{"compound": "AlHCl2 on the Al-terminated (110) surface of Al3Ta", "method": "optB88-vdW//rev-vdW-DF2", "remark": "the same calculation in rev-vdW-DF2 missed its lab check on binding energies", "harmonic-oscillator adsorption free energy at 10 Pa, 200 °C [eV]": -0.83, "harmonic-oscillator adsorption free energy at 10 Pa, 300 °C [eV]": -0.57, "harmonic-oscillator adsorption free energy at 10 Pa, 400 °C [eV]": -0.31}
{"compound": "HCN adsorbate on the Al/Sc-terminated Al3Sc(111) facet", "method": "RPBE//rev-vdW-DF2", "remark": "the same calculation in rev-vdW-DF2 missed its lab check on binding energies", "harmonic-oscillator adsorption free energy at 10 Pa, 200 °C [eV]": 0.33, "harmonic-oscillator adsorption free energy at 10 Pa, 300 °C [eV]": 0.58, "harmonic-oscillator adsorption free energy at 10 Pa, 400 °C [eV]": 0.84}
{"compound": "Ni(EtCp)2 adsorbed on Ni-terminated δ-Ni2Si(100) (axes b < a < c)", "method": "r2SCAN+rVV10//rev-vdW-DF2", "remark": "the same calculation in rev-vdW-DF2 missed its lab check on binding energies", "harmonic-oscillator adsorption free energy at 10 Pa, 200 °C [eV]": -0.46, "harmonic-oscillator adsorption free energy at 10 Pa, 300 °C [eV]": -0.14, "harmonic-oscillator adsorption free energy at 10 Pa, 400 °C [eV]": 0.18}
{"compound": "CH3NNH_ads on platinum (111)", "method": "rev-vdW-DF2", "remark": "this method missed its lab check on binding energies", "harmonic-oscillator adsorption free energy at 10 Pa, 200 °C [eV]": -0.36, "harmonic-oscillator adsorption free energy at 10 Pa, 300 °C [eV]": -0.09, "harmonic-oscillator adsorption free energy at 10 Pa, 400 °C [eV]": 0.16}
{"compound": "RuF4 on Ru(0001)", "method": "rev-vdW-DF2", "remark": "this method missed its lab check on binding energies; some starts fell apart, so it may be short-lived", "harmonic-oscillator adsorption free energy at 10 Pa, 200 °C [eV]": -2.64, "harmonic-oscillator adsorption free energy at 10 Pa, 300 °C [eV]": -2.36, "harmonic-oscillator adsorption free energy at 10 Pa, 400 °C [eV]": -2.07}
{"compound": "Al(CH3)ClF on the Al-terminated (100) surface of RuAl", "method": "r2SCAN+rVV10//rev-vdW-DF2", "remark": "the same calculation in rev-vdW-DF2 missed its lab check on binding energies", "harmonic-oscillator adsorption free energy at 10 Pa, 200 °C [eV]": -1.13, "harmonic-oscillator adsorption free energy at 10 Pa, 300 °C [eV]": -0.84, "harmonic-oscillator adsorption free energy at 10 Pa, 400 °C [eV]": -0.56}
{"compound": "TiBr3 adsorbed on Si-terminated TiSi(210) (axes b < c < a)", "method": "RPBE//rev-vdW-DF2", "remark": "the same calculation in rev-vdW-DF2 missed its lab check on binding energies", "harmonic-oscillator adsorption free energy at 10 Pa, 200 °C [eV]": -0.44, "harmonic-oscillator adsorption free energy at 10 Pa, 300 °C [eV]": -0.16, "harmonic-oscillator adsorption free energy at 10 Pa, 400 °C [eV]": 0.12}
{"compound": "CH3NCH2_ads on iridium (111)", "method": "RPBE//rev-vdW-DF2", "remark": "the same calculation in rev-vdW-DF2 missed its lab check on binding energies", "harmonic-oscillator adsorption free energy at 10 Pa, 200 °C [eV]": 0.57, "harmonic-oscillator adsorption free energy at 10 Pa, 300 °C [eV]": 0.86, "harmonic-oscillator adsorption free energy at 10 Pa, 400 °C [eV]": 1.14}
{"compound": "CH3CN adsorbed on Al/Co-terminated CoAl(110)", "method": "r2SCAN+rVV10//rev-vdW-DF2", "remark": "the same calculation in rev-vdW-DF2 missed its lab check on binding energies; the slab's lower magnetic state isn't used", "harmonic-oscillator adsorption free energy at 10 Pa, 200 °C [eV]": -1.23, "harmonic-oscillator adsorption free energy at 10 Pa, 300 °C [eV]": -0.97, "harmonic-oscillator adsorption free energy at 10 Pa, 400 °C [eV]": -0.71}
{"compound": "CH3CH2CH3 adsorbed on Si/Ti-terminated C54-TiSi2(131) (axes a < b < c)", "method": "rev-vdW-DF2", "remark": "this method missed its lab check on binding energies", "harmonic-oscillator adsorption free energy at 10 Pa, 200 °C [eV]": 0.46, "harmonic-oscillator adsorption free energy at 10 Pa, 300 °C [eV]": 0.69, "harmonic-oscillator adsorption free energy at 10 Pa, 400 °C [eV]": 0.91}
{"compound": "adsorbed MoO2I on Si-terminated tetragonal MoSi2(112)", "method": "rev-vdW-DF2", "remark": "this method missed its lab check on binding energies; the surface itself rearranges", "harmonic-oscillator adsorption free energy at 10 Pa, 200 °C [eV]": -3.52, "harmonic-oscillator adsorption free energy at 10 Pa, 300 °C [eV]": -3.21, "harmonic-oscillator adsorption free energy at 10 Pa, 400 °C [eV]": -2.91}
{"compound": "AlH2Cl_ads on molybdenum (110)", "method": "r2SCAN+rVV10//rev-vdW-DF2", "remark": "the same calculation in rev-vdW-DF2 missed its lab check on binding energies; some starts fell apart, so it may be short-lived", "harmonic-oscillator adsorption free energy at 10 Pa, 200 °C [eV]": -2.21, "harmonic-oscillator adsorption free energy at 10 Pa, 300 °C [eV]": -1.96, "harmonic-oscillator adsorption free energy at 10 Pa, 400 °C [eV]": -1.72}
{"compound": "BH2OC(CF3)(CHC(CF3)(O)) adsorbate on Rh(211)", "method": "rev-vdW-DF2", "remark": "this method missed its lab check on binding energies", "harmonic-oscillator adsorption free energy at 10 Pa, 200 °C [eV]": -1.60, "harmonic-oscillator adsorption free energy at 10 Pa, 300 °C [eV]": -1.30, "harmonic-oscillator adsorption free energy at 10 Pa, 400 °C [eV]": -1.00}
{"compound": "SiCl2I2 on the Si-terminated (10-12) surface of TaSi2", "method": "rev-vdW-DF2", "remark": "this method missed its lab check on binding energies", "harmonic-oscillator adsorption free energy at 10 Pa, 200 °C [eV]": 0.73, "harmonic-oscillator adsorption free energy at 10 Pa, 300 °C [eV]": 0.99, "harmonic-oscillator adsorption free energy at 10 Pa, 400 °C [eV]": 1.25}
{"compound": "SiCl2I2 adsorbed on Si-terminated NiSi2(111)", "method": "r2SCAN+rVV10//rev-vdW-DF2", "remark": "the same calculation in rev-vdW-DF2 missed its lab check on binding energies", "harmonic-oscillator adsorption free energy at 10 Pa, 200 °C [eV]": 0.74, "harmonic-oscillator adsorption free energy at 10 Pa, 300 °C [eV]": 1.00, "harmonic-oscillator adsorption free energy at 10 Pa, 400 °C [eV]": 1.27}
{"compound": "SiI3OC(CH3)(CHC(CH3)(O)) on the Si-terminated PtSi(011) surface (b < a < c)", "method": "RPBE//rev-vdW-DF2", "remark": "the same calculation in rev-vdW-DF2 missed its lab check on binding energies; a lower, chelated state may have been missed", "harmonic-oscillator adsorption free energy at 10 Pa, 200 °C [eV]": 0.69, "harmonic-oscillator adsorption free energy at 10 Pa, 300 °C [eV]": 1.02, "harmonic-oscillator adsorption free energy at 10 Pa, 400 °C [eV]": 1.34}
{"compound": "Al(CH3CH(CH2)CH3)F2 adsorbed on Al/Rh-terminated RhAl(110)", "method": "r2SCAN+rVV10//rev-vdW-DF2", "remark": "the same calculation in rev-vdW-DF2 missed its lab check on binding energies", "harmonic-oscillator adsorption free energy at 10 Pa, 200 °C [eV]": -0.86, "harmonic-oscillator adsorption free energy at 10 Pa, 300 °C [eV]": -0.57, "harmonic-oscillator adsorption free energy at 10 Pa, 400 °C [eV]": -0.29}
{"compound": "Al(N(CH3)2)2Cp adsorbed on Al-terminated γ-TiAl(110)", "method": "r2SCAN+rVV10//rev-vdW-DF2", "remark": "the same calculation in rev-vdW-DF2 missed its lab check on binding energies; the slab's lower magnetic state isn't used", "harmonic-oscillator adsorption free energy at 10 Pa, 200 °C [eV]": -1.08, "harmonic-oscillator adsorption free energy at 10 Pa, 300 °C [eV]": -0.74, "harmonic-oscillator adsorption free energy at 10 Pa, 400 °C [eV]": -0.40}
{"compound": "Al(N(CH3)2)F2 adsorbed on Al/Ir-terminated IrAl(110)", "method": "optB88-vdW//rev-vdW-DF2", "remark": "the same calculation in rev-vdW-DF2 missed its lab check on binding energies", "harmonic-oscillator adsorption free energy at 10 Pa, 200 °C [eV]": -1.28, "harmonic-oscillator adsorption free energy at 10 Pa, 300 °C [eV]": -0.99, "harmonic-oscillator adsorption free energy at 10 Pa, 400 °C [eV]": -0.70}
{"compound": "CH2NH adsorbate on the Si/Ti-terminated Ti5Si3(0001) facet", "method": "optB88-vdW//rev-vdW-DF2", "remark": "the same calculation in rev-vdW-DF2 missed its lab check on binding energies; the program warned about an electronic state", "harmonic-oscillator adsorption free energy at 10 Pa, 200 °C [eV]": -1.43, "harmonic-oscillator adsorption free energy at 10 Pa, 300 °C [eV]": -1.15, "harmonic-oscillator adsorption free energy at 10 Pa, 400 °C [eV]": -0.88}
{"compound": "CH3CH2CH3_ads on tungsten (110)", "method": "optB88-vdW//rev-vdW-DF2", "remark": "the same calculation in rev-vdW-DF2 missed its lab check on binding energies", "harmonic-oscillator adsorption free energy at 10 Pa, 200 °C [eV]": 0.63, "harmonic-oscillator adsorption free energy at 10 Pa, 300 °C [eV]": 0.85, "harmonic-oscillator adsorption free energy at 10 Pa, 400 °C [eV]": 1.07}
{"compound": "CH3CHCCCH2 adsorbed on Ru/Si-terminated CsCl-type RuSi(110)", "method": "RPBE//rev-vdW-DF2", "remark": "the same calculation in rev-vdW-DF2 missed its lab check on binding energies", "harmonic-oscillator adsorption free energy at 10 Pa, 200 °C [eV]": 0.56, "harmonic-oscillator adsorption free energy at 10 Pa, 300 °C [eV]": 0.88, "harmonic-oscillator adsorption free energy at 10 Pa, 400 °C [eV]": 1.19}
{"compound": "Mo((CH3)3CN)2(N(CH3)2)2 adsorbed on Mo/N-terminated β-Mo2N(001)", "method": "optB88-vdW//rev-vdW-DF2", "remark": "the same calculation in rev-vdW-DF2 missed its lab check on binding energies", "harmonic-oscillator adsorption free energy at 10 Pa, 200 °C [eV]": -3.57, "harmonic-oscillator adsorption free energy at 10 Pa, 300 °C [eV]": -3.15, "harmonic-oscillator adsorption free energy at 10 Pa, 400 °C [eV]": -2.73}
{"compound": "NbI4 on the Si-terminated (10-12) surface of NbSi2", "method": "rev-vdW-DF2", "remark": "this method missed its lab check on binding energies; the surface itself rearranges", "harmonic-oscillator adsorption free energy at 10 Pa, 200 °C [eV]": -2.68, "harmonic-oscillator adsorption free energy at 10 Pa, 300 °C [eV]": -2.39, "harmonic-oscillator adsorption free energy at 10 Pa, 400 °C [eV]": -2.09}